| Compound | Space group | System | Theory | Remark | Result |
|---|---|---|---|---|---|
| HfCo6Ge6 | P6/mmm, no. 191 | - | GGA-PBEsol | - | DOS within ~0.4 eV of EF 0.697 states/eV per atom |
| C12H8N2Te4 | P-1, no. 2 | biaxially strained by +2% in the (001) plane, cell otherwise fixed | HSE06+D3(BJ) | - | DOS within ~0.4 eV of EF 0.073 states/eV per atom; total energy per atom referenced to zero strain 1.546 meV/atom; average in-plane stress (tensile positive) 0.842 GPa |
| TiW2CrN4 | P3m1 | -3.6% biaxial strain in the (0001) plane | GGA-PBEsol | - | DOS within ~0.4 eV of EF 0.460 states/eV per atom; total energy per atom referenced to zero strain 64.61 meV/atom; average in-plane stress (tensile positive) -31.97 GPa |
| Hf4CoNi3Ge4 | I-42m, no. 121 | biaxially strained by +2% in the (001) plane | GAM | - | DOS within ~0.4 eV of EF 0.649 states/eV per atom |
| Ge3Sc2Se3Te3 | R3m, no. 160 | - | SCAN+rVV10 | - | DOS within ~0.4 eV of EF 0.200 states/eV per atom |
| YMn2SnSi | I4mm, no. 107 | +1% axial strain in the [110] direction | GGA-PBEsol | - | DOS within ~0.4 eV of EF 0.569 states/eV per atom; maximum local spin moment 2.173 μB; total energy per atom referenced to zero strain 0.942 meV/atom; uniaxial tensile stress (negative in compression) 1.808 GPa |
| Zr12In2BiSb | Fm-3, no. 202 | - | r2SCAN meta-GGA | - | DOS within ~0.4 eV of EF 1.127 states/eV per atom |
| TiNb3S8 | P-3m1 | - | optB88-vdW | - | DOS within ~0.4 eV of EF 0.529 states/eV per atom |
| Ru6Ag6CuNi3 | Fmm2 | - | DFT-LDA | - | DOS within ~0.4 eV of EF 1.053 states/eV per atom |
| WNb3S7Te | Pm | +2.4% biaxial strain in the (001) plane | r²SCAN+rVV10 | - | DOS within ~0.4 eV of EF 0.537 states/eV per atom; total energy per atom referenced to zero strain 16.47 meV/atom; average in-plane stress (tensile positive) 5.374 GPa |
| orthorhombic TiNiSi | Pnma | +2% uniaxial strain along [100], other dimensions held | GGA-PBEsol | - | DOS within ~0.4 eV of EF 0.545 states/eV per atom; total energy per atom referenced to zero strain 4.384 meV/atom; uniaxial tensile stress (negative in compression) 5.756 GPa |
| W2Mo2NbCrC6 | Cm, no. 8 | biaxially strained by -3.6% in the (001) plane, cell otherwise fixed | TASK | - | DOS within ~0.4 eV of EF 0.287 states/eV per atom |
| TiNbW2Al12 | Pmmm, no. 47 | uniaxial ε_[100] = +1.5%, ε⊥ = 0 | GGA-PBEsol | - | DOS within ~0.4 eV of EF 0.357 states/eV per atom; total energy per atom referenced to zero strain 2.382 meV/atom; uniaxial tensile stress (negative in compression) 3.283 GPa |
| La3GeS2 | C2/c, no. 15 | - | GGA-PBEsol | - | DOS within ~0.4 eV of EF 0.377 states/eV per atom |
| Hf6PtSn | R-3, no. 148 | - | SOGGA11 | - | DOS within ~0.4 eV of EF 0.918 states/eV per atom |
| Sr3Ag2Zn2As4 | P-3m1 | on the lattice of Sr3Ag2Zn2P4 | r2SCAN meta-GGA | - | DOS within ~0.4 eV of EF 0.086 states/eV per atom |
| NbW3S3Se5 | P3m1, no. 156 | - | GFN1-xTB (tight binding) | - | DOS within ~0.4 eV of EF 0.354 states/eV per atom |
| ScMn2Al5 | I4/mmm, no. 139 | biaxially strained by +0.8% in the (001) plane | GGA-PBEsol | - | DOS within ~0.4 eV of EF 0.464 states/eV per atom; maximum local spin moment 2.212 μB; total energy per atom referenced to zero strain 1.527 meV/atom; average in-plane stress (tensile positive) 1.989 GPa |
| TaW3S3Se5 | P3m1, no. 156 | - | r²SCAN+rVV10 | - | DOS within ~0.4 eV of EF 0.194 states/eV per atom |
| MoSn2 | Fddd | - | r²SCAN+rVV10 | - | DOS within ~0.4 eV of EF 0.462 states/eV per atom |
| Cu3AgAl3 | R3, no. 146 | - | r²SCAN+SOC | - | DOS within ~0.4 eV of EF 0.268 states/eV per atom |
| simple hexagonal Si | P6/mmm | started as Cmcm | r2SCAN meta-GGA | - | DOS within ~0.4 eV of EF 0.367 states/eV per atom; ΔE relative to P6/mmm 2.42 meV/atom |
| Co8Sn | I4/mmm, no. 139 | AFM stacking of FM (001) layers | GGA-PBEsol | - | DOS within ~0.4 eV of EF 2.240 states/eV per atom; maximum local spin moment 0.000 μB; energy relative to the ferromagnetically initialized state 156.9 meV per Co atom |
| Ta2Se8ICl | P1, no. 1 | fixed Ta2Te8ICl cell | rev-vdW-DF2 | - | DOS within ~0.4 eV of EF 0.543 states/eV per atom |
| VAg2 | Cmcm | - | GGA-PBEsol | - | DOS within ~0.4 eV of EF 0.945 states/eV per atom; maximum local spin moment 1.973 μB |
| GaFe | Pm-3m | - | LDA+SOC | - | DOS within ~0.4 eV of EF 1.162 states/eV per atom; maximum local spin moment 0.658 μB; highest atom-resolved orbital moment mL in absolute value 0.037 μB |
| Fe5Ni7 | Cmmm | - | GGA-PBEsol | - | DOS within ~0.4 eV of EF 1.143 states/eV per atom; electron spin polarization in an energy window around EF -32.95 %; GH 89.05 GPa; Young's modulus (Voigt–Reuss–Hill average) 234.3 GPa; maximum local spin moment 2.640 μB; Poisson's ratio νH in the Hill approximation 0.316 |
| Ni8In | I4/mmm, no. 139 | ferromagnetic | r2SCAN meta-GGA | - | DOS within ~0.4 eV of EF 1.165 states/eV per atom; electron spin polarization in an energy window around EF -66.80 %; maximum local spin moment 0.613 μB |
| PdSiTe | Pca21 | - | LAK | doubtful: the average over energy may be far from the value at the Fermi level itself, and can even change the other way | DOS within ~0.4 eV of EF 0.161 states/eV per atom |
| Ti7Ni6 | R-3m, no. 166 | biaxially strained by +0.75% in the (0001) plane | GGA-PBEsol | - | DOS within ~0.4 eV of EF 1.221 states/eV per atom; total energy per atom referenced to zero strain 1.377 meV/atom; average in-plane stress (tensile positive) 2.081 GPa |
| CoAg2Ni6Cu6 | Fmm2 | at 2 GPa | r2SCAN meta-GGA | - | DOS within ~0.4 eV of EF 0.703 states/eV per atom; electron spin polarization in an energy window around EF -57.28 %; maximum local spin moment 1.934 μB |
| Sr2Ca2Sn3GeN4 | Pm | - | r2SCAN meta-GGA | - | DOS within ~0.4 eV of EF 0.176 states/eV per atom |